TASK predicts that In_Si near the a-SiO2/a-InGaZnO4 interface (z = 5.5 Å into a-SiO2 (z = 0 at interface 1), bonding neighbors: 4 O) (remark: one site in one model; one charge is only metastable; the same calculation in HSE06 missed its lab check) has a 0/-1 trap level above the valence band edge of amorphous InGaZnO4 of -0.09 eV.

HISS predicts that interstitial-type O defect near the boundary of non-crystalline Al2O3 on non-crystalline InGaZnO4 (z = 0.9 Å into a-Al2O3 (z = 0 at interface 2), nearest bonded atoms 2 O at q = +2 and 3 Al at q = -2) (remark: one site in one model; not converged with the cell's size; the same calculation in HSE06 missed its lab check) has a 0/-2 trap level above the valence band edge of amorphous InGaZnO4 of 2.83 eV.